Calculated properties

formula  symmetry  system  functional  remark  result
tetragonal ZrTe4  P4/mcc, tetragonal  -  r2SCAN+rVV10  -  calculated band gap 0.00 eV
tetragonal Rb3Hg2Cl2F5  I4/mmm, tetragonal  -  r2SCAN  -  bulk modulus 31 GPa
cubic MgHf3Pt2  Fd-3m, cubic  -  r2SCAN  -  shear modulus 48 GPa; Young's modulus 127 GPa
monoclinic ZrVO4  P2/c, monoclinic  -  r2SCAN+U  -  bulk modulus 235 GPa
η-Nb4Ni2C  -  -  r2SCAN  -  density 8.40 g/cm³; energy above competing phases -20 meV/atom; cohesive energy 6.49 eV/atom; states at Fermi level 1.04 per eV per atom
Ag2Ta4O11  R-3c  -  HSE06, of the electrons alone, at long wavelengths  -  birefringence 0.073; refractive index 2.235
ErMn2Si2  I4/mmm  -  r2SCAN  4f levels left out  calculated band gap 0.00 eV
tetragonal Mg8In  I4/mmm, tetragonal  (301)-oriented surface  r2SCAN  -  work function 3.88 eV